Calculated properties

[SevenNet-0+D3(BJ) (machine-learned potential)] YCl3, two-dimensional structure: wavenumber of the lowest-lying optical phonon at the Brillouin zone centre (negative if imaginary) = 49.02 1/cm
[DFT (LDA)] NbS2 [P63/mmc]: wavenumber of the lowest-lying optical phonon at the Brillouin zone centre (negative if imaginary) = 44.92 1/cm
[PET-OMAD-S+D3(BJ) (machine-learned potential)] Al2GaIn3Sb6 [Cm]: wavenumber of the lowest-lying optical phonon at the Brillouin zone centre (negative if imaginary) = 34.81 1/cm
[GFN1-xTB (tight binding)] GeSi2C2 [R3m] (remark: doubtful: it relaxed to a cell whose proportions differ from the given one's by over 8%): wavenumber of the lowest-lying optical phonon at the Brillouin zone centre (negative if imaginary) = -66.82 1/cm
[DFT-PBEsol] fluorite ZrO2: wavenumber of the lowest-lying optical phonon at the Brillouin zone centre (negative if imaginary) = 255.3 1/cm
[PBE+D3(BJ)] θ-CuGa2 [P4/mmm]: wavenumber of the lowest-lying optical phonon at the Brillouin zone centre (negative if imaginary) = 70.32 1/cm
[DFT-PBE] PbAuYMg [F-43m], +1% isotropic strain within the (001) plane: wavenumber of the lowest-lying optical phonon at the Brillouin zone centre (negative if imaginary) = 52.46 1/cm
[DFT-PBE] NbC [P-6m2], lattice parameters set to NbN values: wavenumber of the lowest-lying optical phonon at the Brillouin zone centre (negative if imaginary) = 521.6 1/cm
[PET-OMat-S (machine-learned potential)] TiWO5 [Amm2]: wavenumber of the lowest-lying optical phonon at the Brillouin zone centre (negative if imaginary) = -366.9 1/cm
[r2SCAN+D4] fluorite CdF2 [Fm-3m], -3.6% isotropic strain within the (001) plane: wavenumber of the lowest-lying optical phonon at the Brillouin zone centre (negative if imaginary) = 248.5 1/cm, average high-frequency dielectric constant = 2.662, orientationally averaged refractive index in the long-wavelength limit = 1.632, linear birefringence (e-ray index minus o-ray index) = 0.028; vs experiment: unstrained CdF2 (C1 (fluorite), Fm-3m): refractive index 1.56 (at 589 nm); unstrained CdF2 (fluorite, Fm-3m): electronic permittivity 2.4 (80 K)
[DFT-PBEsol] B4 MgO: wavenumber of the lowest-lying optical phonon at the Brillouin zone centre (negative if imaginary) = 190.6 1/cm
[DFT-PBEsol] CuPt-ordered AlGaAs2, uniaxial strain ε = -3% along [0001]: wavenumber of the lowest-lying optical phonon at the Brillouin zone centre (negative if imaginary) = 58.35 1/cm
[PET-MAD-S 1.6 (machine-learned potential)] antiperovskite AlTi3N, pressure: 3 GPa: wavenumber of the lowest-lying optical phonon at the Brillouin zone centre (negative if imaginary) = 227.4 1/cm
[MACE-MPA-0 (machine-learned potential)] BaTi2HfO6 [R32]: wavenumber of the lowest-lying optical phonon at the Brillouin zone centre (negative if imaginary) = -202.6 1/cm
[PET-MAD-S 1.6 (machine-learned potential)] macedonite (TiPbO3), +1.6% isotropic strain within the (001) plane: wavenumber of the lowest-lying optical phonon at the Brillouin zone centre (negative if imaginary) = 80.20 1/cm
[DFT-PBE] Al2PAs [P-4m2]: wavenumber of the lowest-lying optical phonon at the Brillouin zone centre (negative if imaginary) = 120.7 1/cm
[DFT-PBEsol] CSi3 [P21/m]: wavenumber of the lowest-lying optical phonon at the Brillouin zone centre (negative if imaginary) = -638.9 1/cm
[DFT-PBEsol] wurtzite InAs [P63mc], -2% biaxial strain in the (0001) plane: wavenumber of the lowest-lying optical phonon at the Brillouin zone centre (negative if imaginary) = 35.83 1/cm
[DFT-PBE] WGe2 [I4/mmm], pressure: 1.5 GPa: wavenumber of the lowest-lying optical phonon at the Brillouin zone centre (negative if imaginary) = 165.0 1/cm
[MACE-MPA-0 (machine-learned potential)] LaSc6AlN8 [Pmm2]: wavenumber of the lowest-lying optical phonon at the Brillouin zone centre (negative if imaginary) = -225.9 1/cm
[DFT-PBEsol] Si2CGe [I-42d], +0.75% biaxial strain in the (100) plane: wavenumber of the lowest-lying optical phonon at the Brillouin zone centre (negative if imaginary) = 144.5 1/cm
[Stillinger-Weber (force field)] Cd2Zn2Se3Te [Pmm2]: wavenumber of the lowest-lying optical phonon at the Brillouin zone centre (negative if imaginary) = 65.25 1/cm
[SevenNet-0 (machine-learned potential)] RbLiNb2O6 [R32]: wavenumber of the lowest-lying optical phonon at the Brillouin zone centre (negative if imaginary) = -233.6 1/cm
[MACE-MPA-0 (machine-learned potential)] Pb2KO6I [Fm-3m]: wavenumber of the lowest-lying optical phonon at the Brillouin zone centre (negative if imaginary) = -227.8 1/cm
[CHGNet 0.3.0 (machine-learned potential)] W2CoMnO8 [P2]: wavenumber of the lowest-lying optical phonon at the Brillouin zone centre (negative if imaginary) = 75.07 1/cm
[SevenNet-0 (machine-learned potential)] Ni2PtCo [P2/m]: wavenumber of the lowest-lying optical phonon at the Brillouin zone centre (negative if imaginary) = 75.71 1/cm
[DFT-r2SCAN] Ga4P2AsSb [R3m]: wavenumber of the lowest-lying optical phonon at the Brillouin zone centre (negative if imaginary) = 40.09 1/cm
[DFT-r2SCAN] MgZnSe2 [P3m1]: wavenumber of the lowest-lying optical phonon at the Brillouin zone centre (negative if imaginary) = 55.86 1/cm
[DFT-PBE] wurtzite CdO [P63mc]: wavenumber of the lowest-lying optical phonon at the Brillouin zone centre (negative if imaginary) = 55.52 1/cm
[MACE-MPA-0 (machine-learned potential)] TaZrGe2Si2 [C2]: wavenumber of the lowest-lying optical phonon at the Brillouin zone centre (negative if imaginary) = 110.1 1/cm
[SevenNet-l3i5 (machine-learned potential)] Ru3FeLa4Si4 [I-42m]: wavenumber of the lowest-lying optical phonon at the Brillouin zone centre (negative if imaginary) = 55.78 1/cm
[DFT-PBEsol] ZrS2 [Pca21], +1.5% uniaxial deformation along [100], cell otherwise fixed: wavenumber of the lowest-lying optical phonon at the Brillouin zone centre (negative if imaginary) = 86.61 1/cm